Calculated properties

Task: estimate the r2SCAN+rVV10 result for Sr3Ba3As2P4 (#189).
Answer: Sr NQCC (absolute value) 17.0 MHz, highest pure quadrupole resonance frequency of strontium 2.82 MHz, Vzz at the As nucleus 26.2 ×10²¹ V/m², asymmetry parameter of the electric field gradient at As 0.00, As NQCC (absolute value) 197 MHz and highest pure quadrupole resonance frequency of arsenic 98.5 MHz

Q: What does DFT-r2SCAN give for LaNiZr2N4 (Cmcm)?
A: The Ni NQCC (absolute value) is 14.7 MHz, the highest pure quadrupole resonance frequency of nickel is 7.77 MHz, the Vzz at the Zr nucleus is 2.80 ×10²¹ V/m², the asymmetry parameter of the electric field gradient at Zr is 0.86, the Zr NQCC (absolute value) is 11.9 MHz and the highest pure quadrupole resonance frequency of zirconium is 3.23 MHz.

Q: What does DFT-r2SCAN give for Ga3Ir4MgCa2 (#115)?
A: The Mg NQCC (absolute value) is 0.390 MHz and the highest pure quadrupole resonance frequency of magnesium is 0.117 MHz.

Task: estimate the DFT-r2SCAN result for MoVTi3 (#12).
Answer: Mo NQCC (absolute value) 3.25 MHz and highest pure quadrupole resonance frequency of molybdenum 0.921 MHz

Q: What does DFT-r2SCAN give for RbSr2Nb3O10 (P4/mmm)?
A: The Sr NQCC (absolute value) is 13.3 MHz and the highest pure quadrupole resonance frequency of strontium is 2.22 MHz.

Task: estimate the DFT-r2SCAN result for TiCs2O2S (#63).
Answer: Ti NQCC (absolute value) 46.8 MHz, highest pure quadrupole resonance frequency of titanium 9.88 MHz, Vzz at the O nucleus 1.66 ×10²¹ V/m², asymmetry parameter of the electric field gradient at O 0.14, O NQCC (absolute value) 1.03 MHz and highest pure quadrupole resonance frequency of oxygen 0.307 MHz

Task: estimate the DFT-r2SCAN result for Rh5ScCa2Ge2 (#127).
Answer: Sc NQCC (absolute value) 1.37 MHz, highest pure quadrupole resonance frequency of scandium 0.294 MHz, Vzz at the Ge nucleus -1.72 ×10²¹ V/m², asymmetry parameter of the electric field gradient at Ge 0.08, Ge NQCC (absolute value) 8.14 MHz and highest pure quadrupole resonance frequency of germanium 1.36 MHz

Q: What does r2SCAN+rVV10 give for N2BrCl (#15)?
A: The Br NQCC (absolute value) is 961 MHz, the highest pure quadrupole resonance frequency of bromine is 481 MHz, the Vzz at the Cl nucleus is -25.9 ×10²¹ V/m², the asymmetry parameter of the electric field gradient at Cl is 0.44, the Cl NQCC (absolute value) is 51.2 MHz and the highest pure quadrupole resonance frequency of chlorine is 26.4 MHz.